Computed values

1. reaction Ni(CH2CHCH2)(Cp)* → Ni(cyclo[CCHCHCHCH])(CH2CHCH2)* + H* on Si-terminated NiSi2(111) precovered with 5.2 H per nm², 1.15 nm² cell: r2SCAN+rVV10//rev-vdW-DF2 (remark: the same calculation in rev-vdW-DF2 missed its lab check on clean surfaces' barriers; DFT didn't follow the whole path) activation barrier from the adsorbed reactant 0.99 eV, energy of the transition state relative to the gas-phase reactant -0.77 eV, energy of the transition state less that on the clean surface, both relative to the gas 0.06 eV
2. PtAl (P2₁3), substrate-free layer, 1.22 nm thick, parallel to the (100) plane, 10 atomic layers, both faces Al/Pt-terminated and cut 0.92 Å above the next Al/Pt layer, with 4.2 F atoms/nm² adsorbed in an ordered layer on the top face, 300 K, current along the less conductive in-plane <100> axis: r²SCAN (remark: not checked against measurements) ballistic conductance per width (Fermi level shifted by -0.2 eV) 5.19 G₀/nm, ballistic conductance per width (Fermi level shifted by -0.1 eV) 3.54 G₀/nm, ballistic conductance per width (Fermi level shifted by +0.1 eV) 4.52 G₀/nm, ballistic conductance per width (Fermi level shifted by +0.2 eV) 4.76 G₀/nm
3. gaseous GaMe3(py)⁺, doublet, cation of: trimethyl(pyridine)gallium: ωB97X-D3(BJ) shortest Ga-C distance (center to ligand) 1.947 Å, longest Ga-C distance (center to ligand) 2.429 Å, Ga-N distance 2.036 Å, smallest C-Ga-C angle 98 degrees, largest C-Ga-C angle 138 degrees, smallest C-Ga-N angle 95 degrees
4. amorphous ZrF4, reaction Zr* + 4 F* + 2 HNMe2(g) → Zr vacancy + ZrF2(NMe2)2(g) + 2 HF(g) at a top Zr atom (originally bonded to 6 F), 1.39 nm² cell: rev-vdW-DF2//r2SCAN+rVV10 (remark: r2SCAN+rVV10 missed its lab check on which materials etch; one site of one small amorphous model) overall reaction energy per atom removed 4.61 eV
5. bilayer In₂S₃ in the α-In₂Se₃ structure with oppositely polarized layers (tetrahedral sides inward, AcBbA BcCaB stacking), under a vertical pressure of 8 GPa, sites lettered from the bottom, anions in capitals: rev-vdW-DF2 with spin-orbit coupling (remark: not checked against measurements; a layer's own planes slip at some shifts, so it may keep its form only by symmetry) mean electrostatic potential at the upper layer's atoms minus the lower's 54.4 mV
6. zinc-blende InP (F-43m), interstitial O, charge 0, C1 but nearly Cs symmetry, local vibrational mode: the highest of 5 found about its light atoms, mainly a stretch of P-O: HSE06 at r2SCAN's lattice (remark: the defect has a further local mode, which wasn't calculated) harmonic wavenumber (64-site cell, one k-point) 989 cm-1
7. short-circuited W(110)/Pca2_1-ZrO₂(001)/W(110) heterostructure, 8 cation planes thick, bcc W strained to fit the film, abrupt single-domain model, polarization counted from cubic fluorite, with 1 O added for each outermost cation at its top interface, polarized away from the top interface: LDA on r2SCAN+rVV10 geometries (remark: not checked against measurements) shift of the top interface's electron barrier from the stoichiometric interface's 0.30 eV
8. clean (0001) surface of Co, reaction Cl* + SiH3* → SiH3Cl (ligand's removal by a reducing agent's fragment; following SiH3Cl → SiH3* + Cl*; the grafted Si is bonded to three Co of the surface), 0.84 nm² cell: r2SCAN+rVV10 (remark: not checked against measurements) reaction energy (to the separated products) 2.59 eV
9. SiH₃-GeH₃ + HF₂⁻ + NH₄⁺ (aq), TS3 of Si-Ge cleavage, SiGe cluster model, 3 further explicit waters, etchant at 1 mol/L, its parts already together, associative path; at this point: H transfer: B3LYP-D4/C-PCM Si-Ge distance (bond to the leaving group) 3.691 Å, magnitude of the imaginary frequency 1053 cm-1
10. polar orthorhombic (Pca21) HfO2 with Y on 6.25% of the cation sites and compensating vacancies on 1.56% of the O sites, (001) film at -2% biaxial strain, one quasi-random Hf30Y2O63 cell, uniform polarization reversal with oxygen crossing the cation planes, through Pbcm: r2SCAN+rVV10 volume per cation site (at the transition state) 32.37 Å³, calculated band gap (at the transition state) 3.5 eV
11. (111) face of bare platinum, ordered monolayer of the carboxylic acid C12H24O2 (R-COOH → RCOO* + ½ H2, R = undecyl), 4.28 molecules per nm², 2 per cell: optB88-vdW on rev-vdW-DF2 geometries (remark: not checked against measurements) reaction energy per molecule (from the uncoated surface and the gas, negative if favourable) -1.50 eV
12. unsupported (111) thin film of fluorite-structured CeO₂ (Fm-3m) with 6 cation layers, 1×2 cell, bare, doped with 2 Gd for Ce and 1 O vacancy per 102 Å² cell, dopants in the middle layers: PBEsol on r2SCAN+rVV10 geometries (remark: not checked against measurements) solution energy (taking up bixbyite Gd2O3 and giving off fluorite CeO2) 0.288 eV per Gd, magnitude of the change on doping in the vacuum-level step 0.10 eV
13. [VO(C₂O₄)(H₂O)₃] (solvent: water), octahedral, doublet, ligand bound by 2 carboxyl O; ligand, in any protonation state: oxalate: B3LYP-D4/C-PCM with 12 explicit outer waters mean bond length from V to the ligand's carboxyl O 2.002 Å, mean bond length from V to oxo 1.596 Å, mean bond length from V to water 2.131 Å, number of hydrogen bonds donated to the outer waters 6, number of hydrogen bonds accepted from the outer waters 5
14. α-cristobalite SiO₂(101) surface with 4.9 single silanol groups per nm², band of the Si-H stretch of SiH bonded to two N and O (one mode per cell) at the reacting site after the step O-SiMe3* + SiH(NMe2)3 → O-SiH(NMe2)2* + SiMe3(NMe2) (earlier: SiMe3(NMe2) binds at O-H and loses NMe2 as HNMe2), 1.6 nm² cell: r2SCAN+rVV10 (remark: such values missed their lab check in r2SCAN+rVV10; the product may have lower forms) harmonic wavenumber 2256 cm-1, anharmonic wavenumber (Morse estimate) 2180 cm-1, harmonic wavenumber with D in place of H 1622 cm-1
15. gaseous Hacnac, name: 4-methylamino-3-penten-2-one: binary-encounter-Bethe (BEB) theory on G0W0 levels//ωB97X-D3(BJ) (remark: not checked against measurements) electron energy at the peak of the ionization cross section 76 eV
16. hydrogen-passivated Si(100)-2×1 surface with one hydrogen atom on each dimer atom, etch step Br2(g) → Br (on a further Si and a further Si) + Br (on a further Si), with the surface's Si-Si parted (the first reaction of Br2 near the Si-Si back bond of (*Si)2SiBr2; once the site has reacted with 1 HBr), 1.18 nm² cell: HSE06-D3(BJ)//r2SCAN+rVV10 (remark: its k-points omit Γ, so the gap may be too wide) calculated gap of the thin slab with its surface states (before the step) 2.16 eV, highest occupied level of the slab (before the step, relative to vacuum) -5.67 eV, lowest unoccupied level of the slab (before the step, relative to vacuum) -3.51 eV, calculated gap of the thin slab with its surface states (at the transition state) 1.54 eV, calculated gap of the thin slab with its surface states (with the products adsorbed) 1.92 eV
17. amorphous Ga-Zn-O with Ga:Zn = 1:5, O atom (neighbours Ga at 1.86 Å (which has 3 O), Ga at 1.90 Å (4 O), Zn at 2.07 Å (5 O), Zn at 2.46 Å (5 O); 2.83 Å from the defect) at an O vacancy holding one H (charge 0; as H on metal; the missing O was bonded to 1 Ga and 2 Zn; nearest metals Zn at 1.6 Å, Ga at 1.9 Å, Zn at 1.9 Å, Zn at 3.1 Å and Zn at 3.5 Å): LAK on r2SCAN geometries (remark: not checked against measurements; a learned potential made the glass; it may ionize in a larger cell; this form is never the stable one in HSE06) isotropic ¹⁷O hyperfine coupling -67.3 MHz, principal ¹⁷O hyperfine value (smallest in size) -54.7 MHz, principal ¹⁷O hyperfine value (middle in size) -54.7 MHz, principal ¹⁷O hyperfine value (largest in size) -92.5 MHz
18. cubic SrTiO3 (Pm-3m) with Y on 3.7% of the Sr sites (6.2×10²⁰ cm⁻³), periodic array of neutral dopants, at the undoped r2SCAN lattice, no spin-orbit coupling: r²SCAN (remark: not checked against measurements; forms that distort the whole host were lower) Fermi level above the conduction band edge (undoped host with as many electrons in rigid bands) 0.112 eV, density of states at the Fermi level (undoped host with as many electrons in rigid bands) 9.3e+21 per eV per cm³
19. (101̄0) LaCl₃, ligand transfer Cl* + Al(CH3)3 → CH3* + AlCl(CH3)2, which hands CH3 to a top La atom (originally bonded to 8 Cl), 1.96 nm² cell: r2SCAN+rVV10 zero-point correction to the activation barrier (from the adsorbed state) 0.00 eV, zero-point correction to the transition-state energy (relative to the separated reactants) 0.06 eV, zero-point correction to the adsorption energy before reaction 0.06 eV, zero-point correction to the reaction energy (from the separated reactants to the separated products) -0.01 eV
20. the reaction CCHCC(O)CH2CH2CC* → CCCH2CH2CO* + CCHC* on Ir(100): rev-vdW-DF2 C-C distance in the transition state (breaking bond) 2.17 Å, magnitude of the transition state's imaginary frequency (rigid slab) 441 cm-1, net Bader charge on the adsorbate in the transition state -1.25 e, zero-point correction to the forward barrier -0.07 eV
21. wurtzite GaN (P63mc), Fe on Ga's site next to interstitial Li, charge +1, spin 5/2, about Cs symmetry, nucleus: Ga with 4 N at 1.94 to 1.95 Å, 3.2 Å from the atom with the most spin, mean of 2 alike: HSE06 quadrupole coupling eQVzz/h of ⁶⁹Ga -2.54 MHz, field-gradient asymmetry η 0.89, net spin on the atom (in its Voronoi cell) 0.009 electrons, net s spin on the atom (in its PAW sphere) 0.002 electrons, net p spin on the atom (in its PAW sphere) 0.004 electrons, net d spin on the atom (in its PAW sphere) 0.004 electrons
22. gas-phase ion-pair formation e⁻ + MoCl3(NMe2) → MoCl2(NMe2)⁺ + Cl⁻ + e⁻: CCSD(T)//ωB97X-D3(BJ) (remark: not checked against measurements) thermochemical threshold energy at 0 K 7.52 eV
23. diamond-cubic Ge (Fd-3m), Mn on Ge's site, at the measured lattice, charge -2, spin 5/2, about Td symmetry, nucleus: Ge with 4 Ge at 2.44 to 2.45 Å, 6.19 Å from the atom with the most spin, mean of 12 alike: HSE06 (remark: the isotropic part lacks core polarization) principal ⁷³Ge hyperfine value (smallest in size) -1.31 MHz, principal ⁷³Ge hyperfine value (middle in size) -1.33 MHz, principal ⁷³Ge hyperfine value (largest in size) -1.56 MHz
24. vacuum-separated Hf₀.₅Zr₀.₅O₂ (001) slab containing 6 cation layers and constructed from the monoclinic structure (space group P21/c), Hf and Zr in alternate planes, with 4 H2O taken up on each face per 27 Å² cell: r2SCAN+rVV10 (remark: not checked against measurements; some molecules are loosely bound and turn easily; sensitive to the arrangement of H) change from the bulk in the spacing between cation layers 2 and 3 (counted from the face with the higher vacuum level) 0.0 %, change from the bulk in the spacing between cation layers 3 and 4 (counted from the face with the higher vacuum level) 0.1 %, change from the bulk in the spacing between cation layers 4 and 5 (counted from the face with the higher vacuum level) 0.0 %, change from the bulk in the spacing between cation layers 5 and 6 (counted from the face with the higher vacuum level) 0.7 %